Calculated properties

Crystal; Symmetry; Case; Method; Remark; ΔHf [eV per atom]
Nb2MnPd; P4/mmm, tetragonal; -; PET-OMat-S (machine-learned potential); -; -0.15
MnAu8Cu2; C2/m, monoclinic; -; r²SCAN; -; -0.10
Zr2TiS3Se3; Cm, monoclinic; two-dimensional (2D) nanosheet, 1 monolayer; r²SCAN+rVV10+SOC; doubtful: it includes the strain energy of another functional's geometry; -1.54
YbMn2Ge2; I4/mmm, tetragonal; -; r²SCAN; doubtful: it includes the strain energy of another functional's geometry; -0.48
MgIr8; I4/mmm, tetragonal; -; SevenNet-0 (machine-learned potential); -; -0.11
B7N4P3; Imm2, orthorhombic; -; WC; doubtful: it includes the strain energy of another functional's geometry; -0.66
Co2Ni4Cu3Pt; C2, monoclinic; -; PET-OMat-S (machine-learned potential); -; 0.01
ordered In0.2Al0.8Sb; Imm2, orthorhombic; -; GGA-PBEsol; -; -0.10